Simulation summary

Ba1 Pd1 Sn2 in R-3m / GAM / lowest optical phonon frequency at Γ (imaginary shown as negative): 54.75 cm^-1
As1 Cl1 Sr2 in R-3m, +1% isotropic strain within the (0001) plane / PBEsol / lowest optical phonon frequency at Γ (imaginary shown as negative): 83.68 cm^-1 / average ε∞: 5.949 / n∞ (orientational average): 2.439